First-principles data

[DFT (r2SCAN)] Sc2Fe3Co [R-3m, rhombohedral], (20-25) surface: workfunction = 3.49 eV
[band alignment (HSE06, as a correction to r²SCAN+rVV10)] LiMgInTe3 [C2221, orthorhombic], (130) surface, against: water: height of the HSE06 conduction band edge above the water reduction level at pH 7 = 0.50 eV, HSE06 driving force for water oxidation at pH 7 = 0.86 eV, HSE06 limiting driving force for water splitting at pH 7 on the most stable surface = 0.50 eV
[DFT (r2SCAN)] NaAsS2 [C2/c]: bulk modulus = 27 GPa
[DFT (r2SCAN)] Ti3CdTlB4 [P3m1]: formation energy per atom = -0.69 eV/atom
[DFT (r2SCAN)] Zn2GeSiP4 [I-4, tetragonal]: bulk modulus = 89 GPa
[hybrid DFT (HSE06)] cadmium cyanamide [R-3m, rhombohedral]: calculated smallest direct band-gap energy Eg,dir = 3.68 eV, calculated band gap with SOC = 3.65 eV, density ρ = 4.75 g/cm3, E_compound − E_competing phases = 99 meV/atom
[DFT (r2SCAN)] AgIn5Hf2(BO3)8 [P63/m], neutral O vacancy: vacancy-induced change in total magnetic moment = 0.00 Bohr magnetons
[DFT (r2SCAN)] Sn3Nb5O15 [Cm, monoclinic]: magnetic moment = 0.00 μB/atom
[r²SCAN+rVV10] SnGe2S6 [Fdd2]: magnetic moment = 0.00 μB/atom
[r²SCAN+rVV10] Rb7Ce3GdMnS12 [C2, monoclinic]: density ρ = 3.97 g/cm3, E_compound − E_competing phases = 37 meV/atom, crystal binding energy relative to isolated atoms = 4.43 eV/atom
[r²SCAN+rVV10] Na3ScBr6 [P21/c, monoclinic]: modulus of rigidity (G) = 11 GPa, tensile modulus = 29 GPa
[DFT (r2SCAN)] IrOs2O6 [P42/mnm, tetragonal]: modulus of rigidity (G) = 104 GPa, tensile modulus = 280 GPa
[DFT (r2SCAN)] SrCu7Mn4Ge4PSe15 [P1, triclinic]: maximum local magnetic moment = 4.27 Bohr magnetons, magnetic polarization J = 0.00 T, energy advantage of parallel spin alignment over the best alternative arrangement = -10 meV per magnetic atom
[DFT (r2SCAN)] ThBPO3N2 [P21/c]: modulus of rigidity (G) = 89 GPa, tensile modulus = 229 GPa
[DFT (r2SCAN)] Al7RhO12 [P-1, triclinic], (110) surface: ionization energy = 5.89 eV
[r²SCAN+rVV10] Sc4GeTe4 [P21/m, monoclinic]: density ρ = 5.22 g/cm3, E_compound − E_competing phases = 52 meV/atom, crystal binding energy relative to isolated atoms = 4.73 eV/atom, electronic DOS g(EF) = 0.09 per eV per atom
[DFT (PBEsol)] Ag2AuSn [Pmmn]: density ρ = 12.09 g/cm3, E_compound − E_competing phases = 14 meV/atom, electronic DOS g(EF) = 0.30 per eV per atom
[DFT (r2SCAN)] TiCoCu2 [Pmmn, orthorhombic]: formation energy per atom = -0.10 eV/atom
[DFT (r2SCAN)] Mo3Se4 [R-3, rhombohedral], neutral Se vacancy defect (Vac_Se), Se-rich: formation energy = 2.61 eV
[DFT (r2SCAN)] Zr2Nb3AlGeSi2 [P21, monoclinic]: volume = 17.3 Å³/atom
[r²SCAN+rVV10] La3NTe [Pnma, orthorhombic] (remark: the magnetic order is undecided): magnetic moment = 0.14 μB/atom
[r²SCAN+rVV10] ZnAl4Se3 [Pmn21, orthorhombic]: modulus of rigidity (G) = 23 GPa, tensile modulus = 60 GPa
[DFT (r2SCAN)] B2 MgAu [Pm-3m, cubic]: bulk modulus = 93 GPa
[derived from the study of a defect (r²SCAN, against HSE06's band edges), and from the study of self-trapping (r²SCAN, with the carrier's self-interaction removed)] thortveitite-type indium disilicate: energy cost of replacing a hole with a proton = -1.26 eV